First-principles data

Task: estimate the HSE06 on r²SCAN geometries result for a Zn atom (neighbours O at 1.89, 1.90 and 1.99 Å; nearest metal In at 3.30 Å; 2.07 Å from the defect) at an O vacancy (charge +2; the missing O was bonded to 1 Ga and 2 Zn; nearest metals Zn at 2.1 Å, Zn at 3.1 Å, Zn at 3.3 Å, Zn at 3.4 Å and In at 3.4 Å) in underdense amorphous InGaZnO<sub>4</sub> of density 5.24 g/cm³ (remark: such values missed their lab check; a learned potential made the glass; includes a lasting rearrangement of the glass).
Answer: quadrupole coupling C_Q of ⁶⁷Zn 48.0 MHz and field-gradient asymmetry η 0.66